Bi1 Cu1 Mg14 (#187) by r2SCAN -> small-sphere absorption in water over the 400–700 nm range 7.1 μm²/μm³, small-sphere absorption in water over the 700–1350 nm range 1.8 μm²/μm³
Bi1 Ga3 In1 (#12) by r2SCAN -> small-sphere absorption in water over the 400–700 nm range 6.1 μm²/μm³, small-sphere absorption in water over the 700–1350 nm range 1.4 μm²/μm³
Ti3Co2Al (P4/mmm) by r2SCAN -> small-sphere absorption in water over the 400–700 nm range 10 μm²/μm³, small-sphere absorption in water over the 700–1350 nm range 4.7 μm²/μm³
Ba1 Cu1 Ga1 Ge2 (#119) by r2SCAN -> small-sphere absorption in water over the 400–700 nm range 13 μm²/μm³, small-sphere absorption in water over the 700–1350 nm range 6.1 μm²/μm³